Computed values

[r2SCAN on r2SCAN+rVV10 geometries] adsorbate-free Co (0001) facet, C atom (in C2H5; bonded to 2 H and C, and to 3 Co of the surface) of reacted AlEt3 (split into C4H10Al (on Co) and C2H5 (on Co)), surface coverage 1.19 nm⁻² (remark: other products may be lower): net Bader charge of the carbon atom in the ground state = -0.39 e, atoms-in-molecules (AIM) charge on C with the core vacancy present and its charge counted = -1.18 e, Bader electrons gained by the adsorbate upon core-hole creation (overestimates the charge transfer) = 0.69
[r2SCAN-D4//PBE0-D3(BJ)] gas-phase reaction MgF2 + NH3 → MgF(NH2) + HF (remark: not checked against measurements): ΔrH(298 K) = 118.1 kJ/mol
[DLPNO-CCSD(T)/CBS//B3LYP-D4 plus ωB97M-V/SMD solvation] the aqueous cleavage of the Si-O bond of Si(OH)3-OH by HF, no further explicit waters, etchant at 1 mol/L, associative path (remark: this method missed its lab check; the change with temperature is unreliable): log10 of the Eyring rate constant per bond (s⁻¹) at 80 °C and 1 M etchant = -3.7
[PBEsol] IrSi [Pnma], Si on Ir's site paired with one Ir vacancy (remark: the same calculation in r2SCAN missed its lab check on diffusion in compounds; the perfect crystal would probably distort at 0 K; a lower path may exist; the crystal distorts easily, so it may depend on the cell; may not be converged with the cell's size): diffusion activation energy Q along the a axis, defect formation plus migration, stoichiometric composition at 300 °C = 7.96 eV, Qb (formation plus migration), stoichiometric composition at 300 °C = 7.30 eV, defect formation energy plus migration barrier along the c axis, stoichiometric crystal at 300 °C = 7.87 eV
[r2SCAN] cubic perovskite SrNbO₃: lattice constant a = 4.037 Å [lab value: a = 4.023 Å (cubic perovskite)]
[RPBE//rev-vdW-DF2] NiSi(111), Ni/Si-terminated: cyclo[C(CH₂CH₃)(SiH₂)CHCHCHCH]* → cyclo[C(CH₂CH₃)(SiH)CHCHCHCH]* + H* (remark: the surface itself rearranges; a lower path, on which other bonds change too, may exist; the barrier may be too low, as DFT didn't follow the whole path): activation energy (Ea) relative to the adsorbed reactant state = 0.33 eV
[harmonic transition-state theory on optB88-vdW//rev-vdW-DF2] CoAl(110), Al/Co-terminated: cyclo[C(CH₂CH₃)CH₂CH₂CH₂CH₂]* → cyclo[C(CH₂CH₃)CH₂CH₂CH₂CH]* + H* (remark: the same calculation in rev-vdW-DF2 missed its lab check on barriers; no saddle, as the path falls straight to the products): log10 kf(200 °C) in s⁻¹ = 12.4, log10 kf(300 °C) in s⁻¹ = 12.5, log10 kf(400 °C) in s⁻¹ = 12.5, log10 kb (s⁻¹ per site, unit coverages) at 300 °C = 4.2
[r2SCAN+rVV10//rev-vdW-DF2] the reaction WOF2* → WF2* + O* on Si-terminated tetragonal WSi2(112) (remark: the same calculation in rev-vdW-DF2 missed its lab check): activation energy (Ea) relative to the adsorbed reactant state = 1.05 eV, apparent activation energy relative to the gas-phase reactant = -2.83 eV
[B2GP-PLYP-D3(BJ)//ωB97X-D3(BJ)] gas-phase dissociative ionization e⁻ + SiMe2(OH)2 → SiMe(OH)2⁺ + CH3 + 2 e⁻ (remark: not checked against measurements): minimum energy thermochemically required for the reaction at 0 K = 10.24 eV
[r2SCAN+rVV10] W native oxide, modeled as a-WO₃ with 4.1 OH/nm², trichloro(cyclopentadienyl)hafnium adsorbed, surface cell area 1.46 nm² (remark: not checked against measurements; one patch of a glass that a learned potential made): adsorption energy of the intact molecule, negative when bound = -1.22 eV
[PBEsol + Boltzmann transport with a constant mean free path] Li₇Ge₂ [Cmmm], DFT-r2SCAN optimised structure, c0 < a0 < b0 (remark: the same calculation in r2SCAN missed its lab check; so anisotropic that a polycrystal's value can lie far from the mean): effective carrier density derived from the magnitude of the averaged Hall coefficient at 295 K = 1.36 ×10²² cm⁻³, 295 K Hall mobility per nm of MFP = 0.968 cm2/V·s
[HSE06 on r2SCAN+rVV10 geometries] PtS₂ monolayer on a polar CuInP₂S₆ monolayer, √3×√3 on 1×1, 30° twist, polar layer lattice-matched by strain, its polarization P directed toward PtS₂, contact at its Cu-side surface (remark: not checked against measurements): theoretical band gap = 2.25 eV
[rev-vdW-DF2] I2 adsorbed on Si-terminated NiSi2(111): ZPE change on adsorption = 0.01 eV, Bader net charge Q_ads = -0.28 e, Δφ on adsorption at 1.15 nm² per adsorbate = 0.81 eV, maximum harmonic vibrational wavenumber of the adsorbate = 129 cm^-1
[r2SCAN] Ag substituting for Ru in amorphous Ru₇₀Ta₃₀, averaged over sites (remark: this method missed its lab check; a learned potential made the glass; only 2 sites gave a value; sites were chosen for an easy hop of the host's atom): activation energy of the vacancy hop relative to that of Ru itself (difference in barriers minus vacancy binding) = -0.67 eV
[RPBE on r2SCAN geometries] SiC [P6₃mc], recoiling Si atom, 4H, [0.83 -1 0.17 -0.06] PKA from one of the symmetry-inequivalent sites, CN = 4 (C), 192-atom box, 0 K, E_PKA = 51.4 eV, 51° off a NN direction, impact parameter b = 0.6 Å for C at 3.6 Å downrange, single run (remark: not checked against measurements): maximum potential energy along the trajectory relative to the perfect crystal = 38.69 eV
[r2SCAN ΔSCF on r2SCAN+rVV10 geometries] α-cristobalite SiO2(101) with 4.9 single silanols per nm², N atom (in C9H27N3Sn; bonded to H, 2 C and Sn) of reacted Sn(iPr)(NMe2)3 (turned into C9H27N3Sn (with H2 from the slab, on O)), coverage 0.61 per nm² (remark: its lab check passed, but had no case like this; other products may be lower): BE(N 1s) relative to E_vac of the surface prior to adsorption (single-line experimental calibration) = 406.28 eV
[PBE0-D3(BJ)] the gas-phase reaction [Mg(CF3)2]2 → 2 Mg(CF3)2 (remark: not checked against measurements; a species has a lower, rearranged form): 298 K dissociation enthalpy = 173.0 kJ/mol, reaction entropy at 298 K and 1 bar = 188 J/(mol K)
[PBE0-D3(BJ)/SMD//B3LYP-D4 with no outer waters] aqueous conversion of [Sn(C6H4O2)(OH)2(H2O)2] (octahedral, singlet, ligand bound by 2 phenolic O) to [Sn(C6H4O2)(OH)2(H2O)] (trigonal bipyramidal, singlet, ligand bound by 2 phenolic O), balanced by liquid water; ligand, in any protonation state: catecholate (remark: not checked against measurements): change in standard Gibbs free energy at 25 °C = 13.5 kJ/mol
[HSE06] polar o-Hf₀.₅Zr₀.₅O₂ with 12.5% of the cations replaced by Yb and 3.12% of the O sites left vacant as compensation, zero stress, single Hf₁₄Zr₁₄Yb₄O₆₂ SQS, single domain, axis 1 ∥ long axis, axis 3 ∥ P (fluorite reference) (remark: not checked against measurements): elastic stiffness coefficient c11 (Voigt notation) = 322 GPa, elastic stiffness coefficient c22 (Voigt notation) = 391 GPa, elastic stiffness coefficient c33 (Voigt notation) = 394 GPa, elastic stiffness coefficient c23 (Voigt notation) = 131 GPa, elastic stiffness coefficient c13 (Voigt notation) = 102 GPa, elastic stiffness coefficient c12 (Voigt notation) = 134 GPa
[RPBE on r2SCAN geometries] TaN [P-62m], neutral Ta monovacancy (remark: not checked against measurements): formation energy relative to bulk Ta = 2.15 eV
[r2SCAN+rVV10] a-HfO₂ surface, no adsorbates, etch step *HfBr3 + HBr(g) → *HfBr3-Br + H (on 1 O) (HBr splitting its H-Br bond; once the site has reacted with 3 HBr), 1.19 nm² supercell (remark: not checked against measurements; a higher saddle may lie on the way; a lower path may exist; a surface atom is also pulled from its site; one patch of a glass that a learned potential made; other bonds change too; the product isn't quite the equation's; the saddle covers only a later part of the step; the saddle covers only part of the step; the saddle may be that of another motion): transition-state energy relative to the final state, ETS − EFS = 0.80 eV
[r2SCAN+rVV10] one Ta atom on substrate-free monolayer 1H-MoTe₂ with one vacant Mo site (remark: this method missed its lab check): binding energy at the most stable site, relative to the free atom (positive = bound) = 12.31 eV, saddle-point energy for passing through, measured from the free-atom limit = -4.84 eV, ΔE at the most stable site vs. bulk Ta = -4.00 eV, saddle-point energy for Ta permeation through the sheet, relative to bulk Ta = 3.47 eV, relative energy of the deepest site (zero: adatom on pristine sheet) = -9.86 eV, transition-state energy for passing through the sheet, relative to an adatom on the pristine sheet = -2.39 eV
[RPBE-D3//r2SCAN+rVV10] EtOH adsorbed on bare rutile SnO2(110), undissociated, 0.78 molecules/nm² (remark: depends on the slab's thickness): adsorption energy E_ads (negative = exothermic) = -1.52 eV
[HSE06 on r2SCAN+rVV10 geometries] cation-codoped polar orthorhombic HfO₂ containing Lu (3.12% of cation sites) and Ta (3.12% of cation sites), unstressed, a single quasi-random Hf₃₀LuTaO₆₄ supercell, uniform P reversal in which polar and spacer layers trade places (remark: not checked against measurements; may be too low, as this method's own top may lie elsewhere; another path to the same state is lower): ferroelectric switching energy barrier = 42.4 meV per formula unit